Simulation summary

- Au3Hf (space group Pmmn), (011) top surface, current in that plane and perpendicular to [100], single crystal with fully diffuse surfaces, with the a axis shorter than b: r2SCAN + a Boltzmann size-effect model (remark: not checked against measurements; its bulk resistivity comes from a calculation that missed its lab check) 295 K resistivity of a square nanowire, 5 nm × 5 nm cross-section 53.5 μΩ-cm, 295 K resistivity of a square nanowire, 10 nm × 10 nm cross-section 37.7 μΩ-cm, 295 K resistivity of a square nanowire, 20 nm × 20 nm cross-section 29.7 μΩ-cm
- Si–O bond cleavage in SiF3-OGa(OH)2(H2O) (gallium silicate cluster model) by H3PO4 in aqueous solution, 3 further explicit waters, etchant at 1 mol/L, associative path: PBE0-D3(BJ)/SMD//B3LYP-D4 (remark: this method missed its lab check; includes the metal's uptake of water; the metal may hold too few waters; forms with a further bridge, which can be much lower, were left out) ΔG of the reactant complex vs. separated reactants (25 °C) -19.3 kJ mol⁻¹, Gibbs free energy change at 25 °C from the separated reactants to transition state 1 (Si-O bond-forming step) 2.2 kJ mol⁻¹, free energy of intermediate 1 (adduct) at 25 °C with respect to the separated reactants -9.8 kJ mol⁻¹, TS2 free energy vs. free reactants (2 H transfers, 25 °C) 8.2 kJ mol⁻¹, Gibbs free energy of the second intermediate (adduct) relative to the separated reactants at 25 °C -3.9 kJ mol⁻¹, Gibbs energy ΔG of transition state 3 (silicon–oxygen bond formation) at 25 °C with respect to the reactants at infinite separation 9.5 kJ mol⁻¹
- In-Zn-O in the amorphous phase (In:Zn at. ratio 1:3), Zn atom (bonded to 4 O; 3.99 Å from the defect) at an O vacancy (charge 0; the missing O was bonded to 2 In and 1 Zn; nearest metals In at 2.0 Å, In at 2.1 Å, Zn at 2.6 Å, Zn at 2.8 Å and Zn at 3.4 Å): r2SCAN (remark: such values missed their lab check; a learned potential made the glass; it may ionize in a larger cell) ⁶⁷Zn C_Q 20.0 MHz, asymmetry parameter η of the electric field gradient tensor 0.22
- polar orthorhombic (Pca21) Hf0.5Zr0.5O2 with Ho on 18.8% of the cation sites and compensating vacancies on 4.69% of the O sites, stress-free, one quasi-random Hf13Zr13Ho6O61 cell, single domain, axis 1 the long one and 3 along the polarization as counted from fluorite: PBEsol (remark: not checked against measurements; the polar phase is strongly distorted; a more distorted form of the stress-free polar phase is lower) elastic stiffness C44 46 GPa, elastic stiffness C55 63 GPa, elastic stiffness C66 75 GPa